Calculated properties

crystal & space group & method & n-type DOS effective mass [m0] & conduction band effective density of states Nc at 300 K [cm⁻³] & energy separation to the next conduction band of the same spin [eV] & hole eff. mass [m0] & mdh* [m0] & effective DOS Nv (T = 300 K) [cm⁻³] \\
\hline
LiLa2ReO6 & P21/c & r2SCAN & 6.5 & 4.1e+20 & 0.00 & 13 & 9.7 & 7.6e+20 \\